Relaxed structures from a DFT study of the aqueous cleavage of the Si-O bond of SiF3-OAl(OH)2(H2O) (a cluster model of a silicate of Al) by HF2⁻; 3 further explicit waters

They can include metastable forms and fragments. Learned potentials proposed many of the starting structures.

The reactants' complex (1 Al, 5 F, 11 H, 7 O and 1 Si atoms, charge -1, singlet), relaxed in B3LYP-D4 in a continuum of water:
25
pbc="F F F"
O -0.525 -1.954 -1.436
Al 0.283 -0.695 -0.568
O 0.239 -0.856 1.221
O -0.609 0.839 -0.933
O 1.955 -0.424 -0.969
Si 3.417 0.063 -0.723
F 3.561 1.644 -0.583
F 4.39 -0.339 -1.919
F 4.092 -0.546 0.585
F 1.49 0.891 2.195
F -2.914 0.793 -0.207
O 0.651 2.688 0.45
O -2.302 -0.564 1.97
O -3.277 -1.526 -1.561
H -0.233 -2.87 -1.332
H -0.692 -0.82 1.59
H -0.164 1.628 -0.487
H -1.634 0.855 -0.64
H 1.026 2.081 1.143
H 0.842 -0.036 1.738
H 1.421 3.038 -0.024
H -2.614 -0.058 1.172
H -2.808 -1.39 1.963
H -3.271 -0.667 -1.082
H -2.324 -1.773 -1.564

The products' complex (1 Al, 5 F, 11 H, 7 O and 1 Si atoms, charge -1, singlet), relaxed in B3LYP-D4 in a continuum of water:
25
pbc="F F F"
O 1.498 0.885 0.568
Al -0.107 1.093 1.35
O -0.193 2.601 2.196
O -1.351 1.236 0.024
O -0.528 -0.405 2.146
Si 0.959 -2.792 -0.497
F 1.895 -4.055 -0.044
F 1.439 -1.919 -1.798
F 0.072 -3.807 -1.506
F 1.998 2.093 -1.382
F 1.954 -1.775 0.481
O -2.335 -0.964 -0.936
O -0.508 2.665 -1.964
O -0.406 -2.385 0.339
H 1.784 -0.052 0.48
H 0.533 2.851 2.782
H -1.094 1.823 -0.767
H -1.719 -1.616 -0.516
H -0.338 -1.712 1.07
H -0.128 -0.601 3.004
H -3.218 -1.188 -0.605
H 0.467 2.539 -1.821
H -0.668 3.615 -1.849
H 1.773 1.48 -0.411
H -1.781 0.39 -0.344

An intermediate (1 Al, 5 F, 11 H, 7 O and 1 Si atoms, charge -1, singlet), relaxed in B3LYP-D4 in a continuum of water:
25
pbc="F F F"
O -2.674 1.689 0.559
Al -1.204 1.039 -0.084
O -1.191 0.978 -1.836
O 0.215 2.17 0.313
O -0.758 -0.623 0.396
Si -0.384 -1.089 2.122
F -0.013 -1.428 3.732
F -2.032 -1.378 2.405
F -0.162 -2.69 1.634
F -0.623 0.575 2.464
F 1.286 -0.777 1.813
O 2.29 0.793 -0.154
O 0.11 -2.281 -1.501
O 1.201 -0.017 -2.551
H -2.781 1.691 1.52
H -1.488 1.759 -2.322
H 0.626 -1.606 -2.002
H 0.252 2.49 1.231
H 2.041 0.445 -1.044
H 2.035 0.093 0.487
H 1.13 1.71 0.123
H 0.771 -2.887 -1.132
H -0.461 -1.281 -0.297
H 1.497 0.192 -3.449
H 0.319 0.432 -2.424

An intermediate (1 Al, 5 F, 11 H, 7 O and 1 Si atoms, charge -1, singlet), relaxed in B3LYP-D4 in a continuum of water:
25
pbc="F F F"
O 1.651 -0.457 -0.268
Al 0.622 -0.084 1.18
O 1.419 -0.301 2.692
O 0.064 1.599 1.07
O -0.754 -1.178 0.851
Si -1.432 -2.116 -0.668
F -2.125 -2.961 -1.952
F -2.52 -2.8 0.439
F -0.306 -3.332 -0.362
F 1.511 3.252 0.237
F -2.529 -0.806 -0.91
O -2.328 1.756 -0.083
O 2.964 1.581 -1.183
O -0.243 -1.307 -1.673
H 2.212 0.298 -0.658
H 1.865 -1.14 2.87
H 0.776 2.437 0.665
H -3.047 1.934 0.543
H -0.617 -0.56 -2.163
H -1.275 -1.443 1.625
H -2.453 0.821 -0.36
H 2.503 2.294 -0.667
H 3.891 1.609 -0.9
H 0.997 -0.816 -0.989
H -0.844 1.721 0.665

An intermediate (1 Al, 5 F, 11 H, 7 O and 1 Si atoms, charge -1, singlet), relaxed in B3LYP-D4 in a continuum of water:
25
pbc="F F F"
O -0.962 -2.854 0.731
Al -0.34 -1.225 0.551
O -1.805 -0.354 1.507
O 0.799 -0.488 1.748
O -0.725 -0.204 -0.923
Si -1.155 1.581 -1.299
F -2.786 1.146 -1.405
F 0.528 1.96 -1.162
F -0.907 1.154 -2.929
F 3.04 0.175 1.506
F -1.488 3.183 -1.729
O 2.596 0.171 -1.151
O 1.166 -1.91 -0.48
O -1.375 1.875 0.417
H -1.761 -2.968 1.26
H -1.769 0.621 1.178
H 1.982 -0.147 1.626
H 0.41 -0.025 2.504
H -2.696 -0.688 1.32
H -0.462 -0.622 -1.757
H 2.933 0.296 -0.235
H 1.782 -1.177 -0.811
H 1.719 -2.595 -0.072
H -0.594 2.267 0.832
H 1.871 0.829 -1.228

An intermediate (1 Al, 5 F, 11 H, 7 O and 1 Si atoms, charge -1, singlet), relaxed in B3LYP-D4 in a continuum of water:
25
pbc="F F F"
O 1.804 -0.663 -1.202
Al 0.117 -1.141 -1.411
O -0.475 -1.51 -3.003
O -0.139 -2.666 -0.497
O -0.818 0.137 -0.515
Si -0.535 1.882 -0.953
F -0.125 3.448 -1.385
F -1.063 2.355 0.562
F 0.138 1.255 -2.382
F -0.142 -2.885 1.84
F -2.061 2.007 -1.634
O -0.978 -0.395 2.113
O 1.223 1.231 2.388
O 1.209 1.694 -0.213
H 2.399 -1.27 -0.74
H -0.49 -0.784 -3.641
H -0.134 -2.798 0.729
H -0.717 -3.336 -0.892
H 1.631 0.843 -0.551
H -0.98 -0.031 0.454
H -1.801 -0.3 2.615
H 0.412 0.669 2.431
H 1.031 2.002 2.942
H 1.221 1.61 0.79
H -0.729 -1.352 2.155

An intermediate (1 Al, 5 F, 11 H, 7 O and 1 Si atoms, charge -1, singlet), relaxed in B3LYP-D4 in a continuum of water:
25
pbc="F F F"
O -1.076 0.962 -1.086
Al -0.775 -0.737 -0.591
O -1.819 -1.71 -1.578
O 0.964 -1.083 -1.022
O -0.92 -0.92 1.107
Si -0.611 -0.516 2.633
F -1.387 -1.289 3.85
F 0.675 -1.659 2.812
F 0.479 0.66 2.984
F -1.84 0.697 2.704
F 0.05 1.974 -2.913
O -1.669 2.661 0.856
O 1.942 0.227 -3.018
O 2.617 -1.453 0.953
H -1.305 1.641 -0.385
H -1.734 -2.672 -1.528
H 1.394 -0.613 -1.819
H 1.646 -1.193 -0.28
H -0.565 1.446 -1.933
H -1.8 2.022 1.592
H -2.53 3.09 0.733
H 1.237 0.937 -3.074
H 1.885 -0.266 -3.851
H 1.988 -1.535 1.705
H 3.154 -0.671 1.152

An intermediate (1 Al, 5 F, 11 H, 7 O and 1 Si atoms, charge -1, singlet), relaxed in B3LYP-D4 in a continuum of water:
25
pbc="F F F"
O 1.49 -0.857 -1.228
Al -0.161 -1.354 -0.94
O -1.015 -2.304 -2.117
O -0.202 -2.275 0.581
O -1.015 0.23 -0.558
Si -1.295 1.517 -1.625
F -0.125 2.605 -1.946
F -1.851 2.459 -0.358
F -0.726 0.532 -2.87
F 1.357 -2.119 2.356
F -2.717 1.682 -2.4
O -1.363 0.578 1.905
O 1.218 0.614 2.57
O 2.299 1.325 0.137
H 2.173 -1.53 -1.349
H -1.202 -1.884 -2.967
H 0.654 -2.201 1.56
H -1.024 -2.697 0.866
H 2.022 0.537 -0.404
H -1.203 0.404 0.463
H -0.416 0.645 2.229
H 1.37 -0.355 2.575
H 1.625 0.921 1.722
H 1.867 2.083 -0.284
H -1.762 1.444 2.08
